Simulation summary

According to rev-vdW-DF2+SOC, P substituting for Te in La2TeH4 [R-3m] (25% P) (remark: doubtful: the moment doesn't fit the electron count, so bands are partly filled on this k-mesh) has a total magnetic moment per cell of 0.847 μ_B, a maximum local spin moment of 0.224 μ_B and a highest atom-resolved orbital moment m_L in absolute value of 0.015 μ_B.

At the r2SCAN meta-GGA level, Re replacing Si (ReSi) (site 1 of 2) in monoclinic silica (SiO2) [#15] (1 of 18 replaced) shows a total magnetic moment per cell of 1 μ_B and a maximum local spin moment of 0.520 μ_B.

At the r2SCAN+rVV10 level, As replacing Te (AsTe) (site 3 of 5) in trigonal ordered WSe0.75Te1.25 [#156] (1 of 15 replaced) (remark: doubtful) shows a total magnetic moment per cell of 0.250 μ_B and a maximum local spin moment of 0.053 μ_B.

At the DFT (PBEsol) level, Cs replacing K (CsK) in monoclinic K2RuF2Cl4 [#12] (1 of 8 replaced) shows a total magnetic moment per cell of 8 μ_B and a maximum local spin moment of 1.199 μ_B.

According to vdW-DF2, Cu substituting for Ni in GdNiSb [F-43m] (1 in 8) (remark: doubtful) has a total magnetic moment per cell of 55.67 μ_B and a maximum local spin moment of 6.757 μ_B.

At the r2SCAN+D3(BJ) level, As replacing O (AsO) (6-fold site) in monoclinic Cs2CaCd2O4 [#12] (1 of 12 replaced) shows a total magnetic moment per cell of 1 μ_B and a maximum local spin moment of 0.438 μ_B.

At the r2SCAN+rVV10 level, In replacing Ge (InGe) in triclinic YMnGeO5 [#2] (1 of 4 replaced) shows a total magnetic moment per cell of 1 μ_B and a maximum local spin moment of 3.369 μ_B.

At the GAM level, a neutral O interstitial (O_{i}) in rhombohedral ZnBi2MnO6 [#146] (supercell size: 30 atoms) shows a total magnetic moment per cell of 9 μ_B and a maximum local spin moment of 2.961 μ_B.

At the DFT (PBEsol) level, Pt substituting for Hg in zinc-blende HgSe [F-43m] (1 in 16) (remark: doubtful: the moment doesn't fit the electron count, so bands are partly filled on this k-mesh) shows a total magnetic moment per cell of 0.513 μ_B and a maximum local spin moment of 0.151 μ_B.

According to HSE12, Sb substituting for Se (site 7 of 7) in Cd4Zn4Se7Te [P3m1] (4.76% Sb) (remark: doubtful) has a total magnetic moment per cell of 0.990 μ_B.

At the DFT (PBEsol) level, a neutral Zr vacancy in ZrVF6 [I4/mmm] (32-atom cell) (remark: doubtful: the moment doesn't fit the electron count, so bands are partly filled on this k-mesh) shows a total magnetic moment per cell of 1.464 μ_B and a maximum local spin moment of 2.032 μ_B.

According to r2SCAN meta-GGA, a neutral vacant Co site (VCo) (10-fold site) in tetragonal ThCo9Si2 [#141] (supercell size: 24 atoms) (remark: doubtful) has a total magnetic moment per cell of 22.52 μ_B.

According to PBEsol0, In substituting for Sn in BaSnO3 [P4/mmm] (under -3% of biaxial strain in the (001) plane, 25% In) (remark: doubtful) has a total magnetic moment per cell of 0.001 μ_B and a maximum local spin moment of 0.000 μ_B.

According to DFT-LDA, Sb replacing Te (SbTe) in monoclinic HgGa2Se2Te2 [#5] (1 of 10 replaced) has a total magnetic moment per cell of 0.969 μ_B and a maximum local spin moment of 0.547 μ_B.

At the TASK level, I replacing Cl (ICl) (3-fold site) in rhombohedral Na2Mn3Cl8 [#166] (1 of 16 replaced) shows a total magnetic moment per cell of 30 μ_B and a maximum local spin moment of 4.639 μ_B.

At the BEEF-vdW level, P replacing S (PS) (next to 3 Ca and 3 Sb) in rhombohedral Ca3Sb2S4Te2 [#166] (1 of 16 replaced) shows a total magnetic moment per cell of 0.980 μ_B and a maximum local spin moment of 0.147 μ_B.

At the DFT-LDA level, Bi replacing Si (BiSi) in monoclinic Ag2FeSiS4 [#7] (1 of 4 replaced) shows a total magnetic moment per cell of 17 μ_B and a maximum local spin moment of 3.279 μ_B.

According to DFT (PBEsol), As substituting for O (2-fold site) in Sr3V2O8 [R-3m] (1 in 16) has a total magnetic moment per cell of 1 μ_B and a maximum local spin moment of 0.330 μ_B.

At the DFT (PBEsol) level, a neutral P vacancy (site 2 of 4) in Ga3Al3P4As2 [Cm] (36-atom cell) (remark: doubtful) shows a total magnetic moment per cell of 0.182 μ_B and a maximum local spin moment of 0.014 μ_B.

According to PBEsol+SOC, Gd substituting for Mo in beta-MoSi2 [P6222] (1 in 9) (remark: doubtful) has a total magnetic moment per cell of 7.083 μ_B, a maximum local spin moment of 6.737 μ_B and a highest atom-resolved orbital moment m_L in absolute value of 0.003 μ_B.

According to DFT (PBEsol), Fe replacing Mn (FeMn) in triclinic potassium manganese chloride (KMnCl3) [#2] (1 of 6 replaced) has a total magnetic moment per cell of 1 μ_B and a maximum local spin moment of 4.166 μ_B.

According to TASK, Pt replacing Mg (PtMg) in B4 magnesium selenide (1 of 24 replaced) has a total magnetic moment per cell of 1.991 μ_B and a maximum local spin moment of 1.096 μ_B.

According to r2SCAN+rVV10, In replacing Mo (In_{Mo}) (site 1 of 2) in trigonal Mo2VSnS8 [#156] (1 of 6 replaced) (remark: doubtful) has a total magnetic moment per cell of 3.06 μ_B.

At the PBEsol+SOC level, K replacing Ba (KBa) in rhombohedral BaOsF6 [#166] (1 of 4 replaced) (remark: doubtful: the moment doesn't fit the electron count, so bands are partly filled on this k-mesh) shows a total magnetic moment per cell of 7.483 μ_B, a maximum local spin moment of 1.463 μ_B and a highest atom-resolved orbital moment m_L in absolute value of 0.303 μ_B.

At the r2SCAN+rVV10 level, a neutral F interstitial defect (F_{i}) in monoclinic sodium orthothioborate (Na3BS3) [#15] (supercell size: 28 atoms) (remark: doubtful) shows a total magnetic moment per cell of 0.458 μ_B and a maximum local spin moment of 0.164 μ_B.

According to r2SCAN+rVV10, As replacing Se (AsSe) in orthorhombic SrLaAgSeTe2 [#63] (1 of 6 replaced) (remark: doubtful) has a total magnetic moment per cell of 0.495 μ_B and a maximum local spin moment of 0.124 μ_B.

At the PBEsol+SOC level, Li substituting for C in rhombohedral graphite (C) [R-3m] (1 in 50) (remark: doubtful: the moment doesn't fit the electron count, so bands are partly filled on this k-mesh) shows a total magnetic moment per cell of 2.06 μ_B, a maximum local spin moment of 0.316 μ_B and a highest atom-resolved orbital moment m_L in absolute value of 0.000 μ_B.

At the vdW-DF-cx level, Ge replacing S (GeS) in tetragonal tin disulfide (SnS2) [#141] (1 of 16 replaced) (remark: doubtful: the moment doesn't fit the electron count, so bands are partly filled on this k-mesh) shows a total magnetic moment per cell of 0.644 μ_B and a maximum local spin moment of 0.262 μ_B.

At the HSE06 hybrid DFT level, a neutral vacant O site (VO) in trigonal CaRu2O6 [#162] (supercell size: 27 atoms) shows a total magnetic moment per cell of 6 μ_B and a maximum local spin moment of 1.764 μ_B.

At the AM05 level, Au replacing Hg (AuHg) (site 2 of 2) in trigonal ordered Cd0.5Hg0.5Te [#156] (1 of 8 replaced) (remark: doubtful: the moment doesn't fit the electron count, so bands are partly filled on this k-mesh) shows a total magnetic moment per cell of 0.517 μ_B and a maximum local spin moment of 0.056 μ_B.

At the DFT-LDA level, Hg replacing Al (HgAl) (site 2 of 4) in kyanite (Al2SiO5) (1 of 8 replaced) shows a total magnetic moment per cell of 0.996 μ_B and a maximum local spin moment of 0.279 μ_B.

At the SCAN+rVV10 level, a neutral Cl vacancy (4-fold site) in CsPb2Cl5 [Immm] (32-atom cell) shows a total magnetic moment per cell of 1 μ_B and a maximum local spin moment of 0.148 μ_B.